| crystal | symmetry | functional | remark | mixing enthalpy with respect to R3m CdAl4P4S and R3m CdAl4As4S [meV atom⁻¹] |
|---|---|---|---|---|
| CdAl4AsP3S | Pm | PBEsol+D3(BJ) | doubtful: it includes the strain energy of another functional's geometry | 2.165 |